{"formula": "SrCaIn2Al2TeSe7", "sg": "P1, triclinic", "xc": "LDA", "remark": "doubtful: it includes the strain energy of another functional's geometry", "energy relative to the composition-weighted average of SrCaIn2Al2Te8 and SrCaIn2Al2Se8 in their P422 forms [meV per atom]": 7.332}
{"formula": "SrCaIn2Al2Te5Se3", "sg": "P1, triclinic", "xc": "LDA", "remark": "doubtful: it includes the strain energy of another functional's geometry", "energy relative to the composition-weighted average of SrCaIn2Al2Te8 and SrCaIn2Al2Se8 in their P422 forms [meV per atom]": 17.43}